## tetragonal ordered Mg₀.₅Zn₀.₅O (110) in P4/mmm, thickness t = 10.6 Å
PBEsol results
surface energy γ: 0.9 J m⁻²

## rhombohedral ordered Ga₀.₄In₀.₆As (112̄0) in R3m, thickness t = 6.3 Å
HSE06+D4 results
calculated E_gap: 1.0 eV